DFT results

1. Hf2Zr2CN (space group Cmmm), O substituting for N, 1 in 4: SevenNet-l3i5 (machine-learned potential) substitution energy E$_{sub}$ -1.2 eV
2. NiAs-type TiSe, Ti-site Zn, 1 out of 18: r2SCAN+SOC (remark: doubtful: it includes the strain energy of another functional's geometry) substitution energy E$_{sub}$ 2.1 eV
3. Au$_{5}$AgZn$_{4}$ (space group P4/mmm, no. 123), Zn-site Sn (8-fold site), 1 out of 16: r2SCAN+rVV10 (remark: doubtful) substitution energy E$_{sub}$ 1.1 eV
4. NiAl$_{2}$O$_{4}$ (space group I4$_{1}$/amd, no. 141), Al-site Be, 1 out of 8: rev-vdW-DF2 (remark: doubtful: it includes the strain energy of another functional's geometry) substitution energy E$_{sub}$ 2.6 eV
5. Y$_{2}$CuGa (space group P4/mmm, no. 123), Ga-site Sn, 1 out of 8: PET-OMAD-S (machine-learned potential) substitution energy E$_{sub}$ -0.2 eV
6. SnTeS4 (space group Pmn21), Bi substituting for Te, 1 in 4: optB86b-vdW (remark: doubtful: it includes the strain energy of another functional's geometry) substitution energy E$_{sub}$ -0.4 eV
7. Bi3S4 (space group R-3m), P substituting for S (3-fold site), 1 in 16: DFT-LDA substitution energy E$_{sub}$ 0.6 eV
8. TaRhAl2 (space group P4/mmm), W substituting for Ta, 1 in 8: DFT (PBEsol) substitution energy E$_{sub}$ 0.8 eV
9. ZrS$_{3}$ (space group P2$_{1}$/m, no. 11), Zr-site Mg, 1 out of 8: rVV10 substitution energy E$_{sub}$ 3.7 eV
10. MnCN2 (space group R-3m), As substituting for N, 1 in 16: r2SCAN+rVV10 substitution energy E$_{sub}$ 3.5 eV
11. AgAlTe2 (space group I-42d), Lu substituting for Ag, 1 in 10: PBEsol+D3 (remark: doubtful: it includes the strain energy of another functional's geometry) substitution energy E$_{sub}$ 0.7 eV
12. ordered AlAs$_{0.625}$Sb$_{0.375}$ (space group P1, no. 1), Sb-site Te (site 3 of 3), 1 out of 6: WC (remark: doubtful: it includes the strain energy of another functional's geometry) substitution energy E$_{sub}$ 0.4 eV
13. CaB$_{2}$GeO$_{6}$ (space group R-3, no. 148), Ge-site Pb, 1 out of 4: MACE-MPA-0 (machine-learned potential) substitution energy E$_{sub}$ 2.8 eV
14. Sr3AlO (space group Pm-3m), Cl substituting for O, 1 in 8: SCAN (remark: doubtful: it includes the strain energy of another functional's geometry) substitution energy E$_{sub}$ 2.5 eV
15. Zr$_{5}$Te$_{4}$ (space group I4/m, no. 87), Zr-site Ru (12-fold site), 1 out of 15: MACE-MPA-0 (machine-learned potential) substitution energy E$_{sub}$ 1.5 eV
16. KCuS (space group Pnma, no. 62), S-site Te, 1 out of 8: r2SCAN+D3(BJ)-ATM (remark: doubtful: it relaxed to a cell whose proportions differ from the given one's by over 8%) substitution energy E$_{sub}$ 1.0 eV
17. Cs2NaNbOF5 (space group I4mm), Ta substituting for Nb, 1 in 4: DFT (PBEsol) (remark: doubtful: two programs disagree under PBEsol) substitution energy E$_{sub}$ 0.1 eV
18. MgCd$_{5}$S$_{2}$Se$_{4}$ (space group R3, no. 146), Se-site P (next to 3 Cd and 1 Mg), 1 out of 8: vdW-DF2 (remark: doubtful: it includes the strain energy of another functional's geometry) substitution energy E$_{sub}$ 2.1 eV
19. Ba$_{4}$GeTeI$_{2}$ (space group P2/m, no. 10), Ge-site Sb, 1 out of 4: DFT (r2SCAN) substitution energy E$_{sub}$ -1.6 eV
20. B4 MgSe, Mg-site Ag, 1 out of 24: DFT (PBEsol) substitution energy E$_{sub}$ 3.5 eV
21. ordered Ga$_{0.25}$Al$_{0.75}$N (space group P-4m2, no. 115), Al-site Cd (site 2 of 2), 1 out of 24: r2SCAN+D3(BJ) (remark: doubtful: it includes the strain energy of another functional's geometry) substitution energy E$_{sub}$ 6.3 eV
22. Zn3Se2Te (space group Imm2), As substituting for Se, 1 in 10: hybrid DFT (HSE06) (remark: doubtful: it includes the strain energy of another functional's geometry) substitution energy E$_{sub}$ 2.4 eV
23. K2TeBr4I2 (space group I4/m), Se substituting for Te, 1 in 4: mBEEF (remark: doubtful: it includes the strain energy of another functional's geometry) substitution energy E$_{sub}$ 1.5 eV
24. Sr2ZnTeO6 (space group C2/m), In substituting for Zn, 1 in 4: hybrid DFT (HSE06) (remark: doubtful: it includes the strain energy of another functional's geometry) substitution energy E$_{sub}$ 1.2 eV